First-principles data

Cu₂NiSiO₅ [C2/c] was studied in r2SCAN+U, where its total magnetic moment per atom equals 0.00 μB/atom.
MnFeAl4 [P4/mmm] was studied in r²SCAN, where its total magnetic moment per atom equals 0.00 μB/atom.
Within HSE06+D3, Zn2TeS [P-4m2] is found to have a total magnetic moment per atom of 0.00 μB/atom.
Ba₃BeO₄ [R-3c] was studied in r²SCAN, where its total magnetic moment per atom equals 0.00 μB/atom.
ZrGe (zirconium monogermanide) [Pnma] was studied in r²SCAN, where its total magnetic moment per atom equals 0.00 μB/atom.
B2 FeCo [Pm-3m] was studied in r²SCAN, where its total magnetic moment per atom equals 2.41 μB/atom. When it is measured, the saturation moment per atom is 2.35 μB (CuZn type, 0 K, ordered state).
PrCuSn₂ [Cmcm] was studied in r²SCAN (remark: 4f moments left out), where its total magnetic moment per atom equals 0.00 μB/atom.
CsN₂ [Immm] was studied in r²SCAN, where its total magnetic moment per atom equals 0.00 μB/atom.
Ag₂CdSiTeSe₃ [Cm] was studied in r2SCAN+rVV10, where its total magnetic moment per atom equals 0.00 μB/atom.
Within r2SCAN+rVV10, Mn(C₄H₄N₈)(OH)₂·4H₂O [P-1] is found to have a total magnetic moment per atom of 0.09 μB/atom.
NaCu3Ru4O12 [Im-3] was studied in r²SCAN, where its total magnetic moment per atom equals 0.30 μB/atom.
MnNi3Ga [Immm] was studied in r²SCAN, where its total magnetic moment per atom equals 0.96 μB/atom.
Within HSE, Al₂VO₅ [Cmcm] (remark: the magnetic order is undecided) is found to have a total magnetic moment per atom of 0.12 μB/atom.
calcite-type ScBO3 [R-3c] was studied in r²SCAN, where its total magnetic moment per atom equals 0.00 μB/atom.
YNbGe [P4/nmm] was studied in revTPSS (remark: the magnetic order is undecided), where its total magnetic moment per atom equals 0.19 μB/atom.
Within r²SCAN, Ti6IrGa [Pm-3] is found to have a total magnetic moment per atom of 0.46 μB/atom.
Within r²SCAN, Sc₃SbTe₃ [Pm-3m] is found to have a total magnetic moment per atom of 0.00 μB/atom.
Within r2SCAN+U, Li₃FeSiO₅ [Pna2₁] is found to have a total magnetic moment per atom of 0.00 μB/atom.
Li₂SrSiO₄ (lithium strontium orthosilicate) [P3₁21] was studied in r²SCAN, where its total magnetic moment per atom equals 0.00 μB/atom.
TaPd [P4/nmm] was studied in r²SCAN, where its total magnetic moment per atom equals 0.00 μB/atom.
CdPuO₄ [Cmmm] was studied in r²SCAN, where its total magnetic moment per atom equals 0.00 μB/atom.
Within HSE, Ge2V3O8 [Cmce] is found to have a total magnetic moment per atom of 0.00 μB/atom.
MnNiRhSn [F-43m] was studied in r²SCAN, where its total magnetic moment per atom equals 1.25 μB/atom. When MnNiRhSn (L2_1 Heusler, Fm-3m) is measured, the saturation moment per atom is 1.01 μB.
Within r²SCAN, defect chalcopyrite mercury gallium telluride is found to have a total magnetic moment per atom of 0.00 μB/atom.
K₆MnTe₄ [P6₃mc] was studied in r²SCAN, where its total magnetic moment per atom equals 0.00 μB/atom.
Within r²SCAN, Sr₂Pb₃O₈ [C2/m] is found to have a total magnetic moment per atom of 0.00 μB/atom.
Mn₃Co [Cmcm] was studied in r²SCAN, where its total magnetic moment per atom equals 1.12 μB/atom.
α-BaZn₂As₂ [Pnma] was studied in r2SCAN+rVV10, where its total magnetic moment per atom equals 0.00 μB/atom.
Within r²SCAN, titanium tin carbide MAX phase [P6₃/mmc] is found to have a total magnetic moment per atom of 0.00 μB/atom.
NbVSi₄ [P2] was studied in r²SCAN, where its total magnetic moment per atom equals 0.00 μB/atom.
Within r²SCAN, ZrTiCr₄ [P-3m1] is found to have a total magnetic moment per atom of 0.00 μB/atom.
Within r²SCAN, Y₄AsS₃ [I4/mmm] is found to have a total magnetic moment per atom of 0.00 μB/atom.